Calculated properties

compound  space group  system  functional  remark  result
Pd4Ni5  I4/mmm  (100) surface, 7.8 Å film  HSE06 hybrid DFT  -  density of states within about 0.2 eV of the Fermi level 0.196 states/eV per atom; spin polarisation near the Fermi level -4.04 %; largest spin moment on one atom 1.271 μB
HfZrTi2As2  I4mm  (100) surface, 3.7 Å film  r2SCAN meta-GGA  -  density of states within about 0.2 eV of the Fermi level 1.292 states/eV per atom
hexagonal Pd₃Cu intermetallic  P6₃/mmc, no. 194  (0001) surface, 6.7-Å-thick slab  PBEsol+SOC  doubtful  density of states within about 0.2 eV of the Fermi level 1.426 states/eV per atom
BaCuSi  P4/nmm  (100) surface, 4.2 Å film  rVV10  doubtful  density of states within about 0.2 eV of the Fermi level 0.630 states/eV per atom
tetragonal MgY₅Sc₄ intermetallic  P4/mmm, no. 123  (110) surface, 9.7-Å-thick slab  HSEsol  -  density of states within about 0.2 eV of the Fermi level 1.535 states/eV per atom
AlY  Pm-3m  (110) surface, 15.1 Å film  DFT (PBEsol)  -  density of states within about 0.2 eV of the Fermi level 0.499 states/eV per atom
tetragonal ZrPd₅In₄ intermetallic  P4/mmm, no. 123  -  HSE06 hybrid DFT  -  density of states within about 0.2 eV of the Fermi level 0.302 states/eV per atom
tetragonal barium manganese oxide Ba₂MnO₄  I4/mmm, no. 139  (100) surface, 9.8-Å-thick slab  r²SCAN+rVV10  not the ground state  density of states within about 0.2 eV of the Fermi level 0.179 states/eV per atom; spin polarisation near the Fermi level 6.71 %; largest spin moment on one atom 2.787 μB